Calculated properties

Formula	Space group	System	Functional	Remark	Result
cyclo[CH2CH2CH2CH2CH2CH2] adsorbed on Pt(111)	-	-	detailed balance with unit sticking on optB88-vdW//rev-vdW-DF2	the same calculation in rev-vdW-DF2 missed its lab check on binding energies	base-10 logarithm of the desorption rate constant in s⁻¹ at 200 °C 6.3; base-10 logarithm of the desorption rate constant in s⁻¹ at 300 °C 7.9; base-10 logarithm of the desorption rate constant in s⁻¹ at 400 °C 9.0
the second transition state in the aqueous cleavage of the Si-N bond of SiF3-NHSiH3 (a cluster model of silicon nitride) by HF2⁻	-	6 further explicit waters, etchant at 1 mol/L, associative path; at this point: 4 H transfers	ωB97M-V/SMD//B3LYP-D4	-	Wiberg index of the scissile Si–N bond to the leaving group 0.74; partial charge on the central Si from IAO population analysis 1.97 e; IAO charge on the leaving N -1.19 e
the reaction Al(iPr-amd)(C2H5)* → Al(iPr-amd)* + C2H5* on Al-terminated Ni2Al3(10-11)	-	iPr-amd: N,N'-diisopropylacetamidinate	r2SCAN+rVV10//rev-vdW-DF2	this method puts whole depositions too far uphill	ΔE_rxn (species adsorbed separately) 0.37 eV
InN(11-20) clean surface	-	reaction Ga(C2H5)3(g) → Ga(C2H5)2* + C2H5* (dissociative adsorption; Ga(C2H5)2 goes to the N atom and C2H5 to the In atom) at two bonded surface atoms (bare In and bare N), 1.40 nm² surface cell	r2SCAN+rVV10	-	difference in zero-point energy between the transition state and the adsorbed state -0.02 eV; ZPE contribution to the saddle-point energy relative to the separated reactants -0.01 eV; zero-point vibrational contribution to ΔE_ads in the pre-reaction state 0.01 eV; ΔE_ZPE of the product state, referenced to the separated reactants 0.01 eV
amorphous indium gallium zinc oxide with an atomic ratio of In:Ga:Zn = 3:1:2	-	Zn atom (bonded to 4 O; 3.90 Å from the defect) at interstitial H (charge +1; as a hydroxyl; nearest metals In at 2.4 Å, In at 2.4 Å, Ga at 2.4 Å, Zn at 2.6 Å and Zn at 3.2 Å)	LAK on r2SCAN geometries	such values missed their lab check; a learned potential made the glass	⁶⁷Zn C_Q 19.4 MHz
gas-phase ion-pair formation e⁻ + ScCl2(NHtBu) → ScCl(NHtBu)⁺ + Cl⁻ + e⁻	-	-	ωB97M-V//ωB97X-D3(BJ)	not checked against measurements	thermochemical threshold at 0 K 7.53 eV
the product complex of the gas-phase oxygen transfer Ru(cymene) + N2O → RuO(cymene) + N2	-	triplet; cymene: p-cymene	PBE0-D3(BJ)//ωB97X-D3(BJ) (ωB97X-V for some structures)	not checked against measurements	enthalpy minus the summed enthalpies of the isolated reactants, all at 298 K -290.5 kJ/mol
gas-phase dissociation MnCp(CO)(SMe2) → MnCp(SMe2) + CO	-	-	ωB97M-V//ωB97X-D3(BJ)	not checked against measurements	energy required to break the bond at T = 0 K 1.00 eV
reaction Ni(CH2CHCH2)(Cp)* → Ni(CH2CCH2)(Cp)* + H* on Ni-terminated δ-Ni2Si(100) (axes b < a < c) precovered with 5.7 CH3 per nm²	-	surface cell area 1.05 nm²	harmonic transition-state theory on rev-vdW-DF2	this method missed its lab check on clean surfaces' barriers; the layer rearranges into a higher form than its reference, and a lower one may exist; may be too fast, as any rise to the separated fragments isn't counted	log10 of the forward rate constant in s⁻¹ at 200 °C 5.4; log10 of the forward rate constant in s⁻¹ at 300 °C 6.7; log10 of the forward rate constant in s⁻¹ at 400 °C 7.6
wurtzite AlN	P63mc, No. 186	Au-on-Al substitution, charge 0, spin 1, about C1 symmetry, nucleus: N with 3 Al at 1.86 to 1.89 Å and 1 Au at 2.18 Å, 2.18 Å from the atom with the most spin	PBEsol on HSE06 geometries	-	a_iso(¹⁴N) 8.45 MHz; nitrogen-14 anisotropic hyperfine parameter (A∥ − a)/2 7.98 MHz; ¹⁴N quadrupole coupling constant e²qQ/h 3.69 MHz; net unpaired spin inside the atomic Voronoi polyhedron 0.347 electrons
(110) facet of CuCl	-	ligand transfer Cl* + Zn(CH3)2 → CH3* + ZnCl(CH3), which hands CH3 to a top Cu atom (originally bonded to 3 Cl), 1.60 nm² surface cell	transition-state theory on RPBE//r2SCAN+rVV10	r2SCAN+rVV10 missed its lab check on barriers; a lower path may exist; the whole slab distorted, so it may not be the real surface	lg(r/s⁻¹) per free surface site at 150 °C, starting from the gas at a pressure of 1 Torr -9.8; lg(r/s⁻¹) per free surface site at 250 °C, starting from the gas at a pressure of 1 Torr -7.7; lg(r/s⁻¹) per free surface site at 350 °C, starting from the gas at a pressure of 1 Torr -6.2
ordered Hf0.5Zr0.5O2	Pc, No. 7	F-on-O substitution next to a Ta-on-Hf substitution, polar orthorhombic phase, Hf and Zr in alternate (001) planes, charge -1, spin 1/2, on the O site with 2 Hf and 2 Zr at a mean 2.19 Å, about C1 symmetry, nucleus: Zr with 6 O at 1.99 to 2.29 Å and 1 F at 2.33 Å, 3.88 Å from the atom with the most spin	PBEsol on HSE06 geometries	this charge is never the stable one	net unpaired spin inside the atomic Voronoi polyhedron 0.016 electrons
a single Ti adatom on Rh(111)	-	unreacted with the surface	DFT (PBEsol)	the same calculation in r2SCAN+rVV10 missed its lab check	energy required to remove the adatom from the surface to vacuum as a free atom 7.09 eV
Ir(111)-(2×2) with 0.25 ML of O in fcc sites	-	Cl atom (bonded to Ge, and to Ir of the surface) of intact adsorbed GeCl4, coverage = 0.98/nm2	PBEsol ΔSCF on r2SCAN+rVV10 geometries	its lab check passed, but had no case like this; at best metastable, as a reacted form is lower	Cl 2p3/2 binding energy (referenced to the Fermi level, calibrated to one measured line) 198.34 eV
single H substituting for one O in amorphous In–Al oxide of composition In:Al = 2:1	-	-	DD-PBE0	a learned potential made the glass; not checked against measurements	site-to-site standard deviation of the H incorporation energy into the vacancy from H2 gas, per H, q = 0 (empty) and q = +1 (filled), EF at the CBM 0.26 eV; site-to-site standard deviation of the H incorporation energy into the vacancy from H2 gas, per H, q = +2 (empty) and q = +1 (filled), EF at the CBM 0.48 eV
glassy GeSe2	-	one CH4 molecule, at the limiting aperture of a single model cell, centered 1.84 Å from the closest atom of the undeformed glass, with a nearest contact of 2.52 Å from diffusant H to network Se	transition-state theory on r2SCAN+rVV10	not checked against measurements; a learned potential made the glass; the gas only turns or shifts at the saddle; the barrier is only a lower bound for its path; a lower path may be missing; uncertain by an order of magnitude or more; a real film may be far more permeable	log10 of that cell's dilute-gas permeability in mol/(m s Pa) at 25 °C -32.7; log10 of that cell's dilute-gas permeability in mol/(m s Pa) at 200 °C -26.0; log10 of that cell's dilute-gas permeability in mol/(m s Pa) at 400 °C -22.6